{"compound": "freestanding (011)-oriented ZrO₂ thin film 8 cation layers thick, cut from the ferroelectric orthorhombic Pca2_1 phase", "system": "38 Å² surface cell with 1 N on the positive face and 1 F on the negative, each in place of one O, polar along [001]", "method": "HSE06 on r2SCAN+rVV10 geometries", "remark": "not checked against measurements", "vacuum-level shift on going from the negatively to the positively polarised face [eV]": -0.17}